Calculated properties

WC gives TaMo5 in P2/m, monoclinic (ε_[100] = +2%, uniaxial) an average volume per atom of 15.9 A^3/atom. HSE06 hybrid DFT gives LaSc2Si3 in P4/mmm an average volume per atom of 20.0 A^3/atom. DFT (PBEsol) predicts that TaVIr6Al4 in I4/mmm, tetragonal (ε_[001] = +1.2%, uniaxial) has an average volume per atom of 13.8 A^3/atom. r2SCAN meta-GGA predicts that CsRb3Sr2Ca2As4 in Fmm2, orthorhombic (1.5 GPa) has an average volume per atom of 35.6 A^3/atom. DFT (PBEsol) predicts that Ba3Ti2S6 in I4/mmm, tetragonal ((001) biaxial strain, ε = +1%) has an average volume per atom of 24.9 A^3/atom. SevenNet-l3i5 (machine-learned potential) predicts that NdFe2Si2 in I4/mmm has an average volume per atom of 15.8 A^3/atom. r2SCAN+rVV10 predicts that NbRuSi in P-6m2 (+1% biaxial strain in the (10-10) plane) has an average volume per atom of 14.9 A^3/atom. PET-MAD-S 1.6 (machine-learned potential) predicts that Be4ZrTi in Immm, orthorhombic ((001) biaxial strain, ε = +1%) has an average volume per atom of 12.8 A^3/atom.